First-principles data

Task: estimate the DFT-PBE result for TeSe in #5.
Answer: lattice constant a 13.48 Å, b 4.425 Å and c-axis length 7.853 Å

Q: What does PBE+D3(BJ) give for an atomically thin sheet of ordered SbCl1.5I1.5 in #157 (1-layer-thick film)?
A: The average nearest-neighbor distance is 2.818 Å, the height difference Δz between the highest and lowest atoms is 3.307 Å and the lattice constant a is 7.168 Å.

Q: What does PBE+D3(BJ) give for Sb4As3Br3 in #12?
A: The mean interlayer spacing ⟨d⟩ is 9.384 Å.

Task: estimate the PET-OMat-S (machine-learned potential) result for Ta2W4CN5 in #8.
Answer: G_Hill 186.1 GPa, VRH Young's modulus 475.5 GPa, ω_max(Γ) of the simulation cell 663.3 cm-1, formation energy referenced to the Amm2 phases of TaW2N3 and TaW2C3 -19.95 meV/atom, Poisson's ratio ν_H in the Hill approximation 0.278 and longitudinal acoustic velocity (polycrystalline average) 6.271 km/s

Task: estimate the PET-OMat-S (machine-learned potential) result for the NbIrSi (001) surface in #62 (3.6 Å slab).
Answer: γ_surf 2.4 J/m²

Task: estimate the HSE06@PBE result for an atomically thin sheet of Mg4H2O5 in #164 (2L).
Answer: IP 5.0 eV

Q: What does GLLB-SC give for the AlIn2Ga3As6 (10-10) surface in #157 (6.1 Å slab)?
A: The calculated minimum direct band gap is 2.108 eV.

Q: What does DFT (LDA) give for the W2Co2BAs (100) surface in #31 (3.4 Å slab) (remark: doubtful: it includes the strain energy of another functional's geometry)?
A: The γ_surf is 3.1 J/m².